DFT results

## Al8LaSc3 (space group No. 156)
r²SCAN results
CIE 1976 lightness: 81
color coordinate a*: 1
yellowness (b*): 0.00
CIELAB chroma C*: 1